Computed values

low-density non-crystalline InGaZnO4 (mass density 5.53 g/cm³), O atom (bonded to 1 In, 1 Ga and 2 Zn; 3.77 Å from the defect) at an O vacancy (charge 0; the missing O was bonded to 3 In and 1 Zn; nearest metals In at 1.7 Å, Zn at 2.0 Å, In at 2.5 Å, In at 2.9 Å and In at 2.9 Å) / HSE06 on r2SCAN geometries (remark: such values missed their lab check; a learned potential made the glass) / nuclear quadrupole coupling constant C_Q of ¹⁷O 2.38 MHz
bare anatase TiO2(101), Cl atom (bonded to Ti of the surface) of reacted MoOCl4 (split into Cl3MoO (on O and Ti) and Cl (on Ti)), coverage 0.86 per nm² / PBEsol ΔSCF on r2SCAN+rVV10 geometries (remark: its lab check passed, but had no case like this; other products may be lower) / chlorine 2p3/2 ionisation energy referred to the adsorbate-free surface's vacuum level after calibration against a single measured line 203.18 eV
C-type Sc2O3, point defect N_{O}, lowest-energy configuration for each charge state / HSE (remark: the supercell may bias an open shell's anisotropy; not checked against measurements) / ΔE^f (q = 0, hydrostatic, ΔV/V_0 = -1.5%) 40 meV / ΔE^f (q = 0, hydrostatic, ΔV/V_0 = +1.5%) -40 meV / formation energy relative to the unstrained crystal at -2% biaxial strain in the (001) plane, most stable orientation, defect charge 0 -12 meV / formation energy relative to the unstrained crystal at +2% biaxial strain in the (001) plane, most stable orientation, defect charge 0 -97 meV / formation energy at -1% strain under [110] uniaxial stress relative to the unstrained crystal, charge state 0, energetically most favourable orientation -4 meV / formation energy at +1% strain under [110] uniaxial stress relative to the unstrained crystal, charge state 0, energetically most favourable orientation -28 meV
HfO2/Si(001) interface, O atom (bonded to 3 Hf at 2.02 to 2.18 Å; 3.6 Å from the defect's centre; 3.0 Å into the amorphous HfO2 from the interface) at an O vacancy (charge 0; 0.9 Å into the amorphous HfO2 from the interface) in a stack / r2SCAN ΔSCF on HSE06 geometries (remark: atoms' shifts narrowly missed their lab check; one small model of the interface) / O 1s XPS peak shift toward higher binding energy from the average position inside the amorphous HfO2 before the defect is introduced 0.01 eV